DFT results

| compound | symmetry | theory | result |
|---|---|---|---|
| ZnCdSi2As4 | No. 82 | r2SCAN+rVV10 | mean mass of the heavier carrier 0.42 mₑ |
| Ba3AgAuO5 | C2/c | r2SCAN | mean mass of the heavier carrier 4.55 mₑ |
| In3SeS2 | No. 8 | r2SCAN+rVV10 | mean mass of the heavier carrier 0.39 mₑ |
| HfRb2I6 | No. 128 | r2SCAN+rVV10 | mean mass of the heavier carrier 1.38 mₑ; ratio of the heavier carrier's mean mass to the lighter one's 1.03 |
| tetragonal TlInSe2 | I4/mcm | r2SCAN+rVV10 | mean mass of the heavier carrier 0.48 mₑ |
| Sr2LiSbO | No. 123 | r2SCAN | mean mass of the heavier carrier 0.19 mₑ |
| KCaI3 | Pnma | r2SCAN+rVV10 | mean mass of the heavier carrier 1.58 mₑ; ratio of the heavier carrier's mean mass to the lighter one's 1.96 |
| LuYB2O6 | No. 148 | r2SCAN | mean mass of the heavier carrier 1.80 mₑ; ratio of the heavier carrier's mean mass to the lighter one's 1.52 |
| ZnNaP | No. 129 | r2SCAN | mean mass of the heavier carrier 0.45 mₑ |
| Ni3Ta2S8 | No. 55 | r2SCAN | mean mass of the heavier carrier 2.63 mₑ |
| ZnMgGe2As4 | No. 82 | r2SCAN+rVV10 | mean mass of the heavier carrier 0.35 mₑ |
| TlSeH | No. 11 | r2SCAN | mean mass of the heavier carrier 0.38 mₑ |